DFT results

Calculations on Ca$_2$CuGe$_2$ in C2/m, no. 12 with PBEsol yield an average volume per atom of 20.7 Å³ per atom.
Calculations on W$_4$Se$_5$S$_3$ in Cm, no. 8 with r²SCAN+D3(BJ) yield an average volume per atom of 19.6 Å³ per atom.